| compound | symmetry | method | electron effective mass [electron masses] |
|---|---|---|---|
| tetragonal Cd6OS5 | P-4m2 | HSE06 with spin-orbit coupling where it matters, over all directions | 0.18 |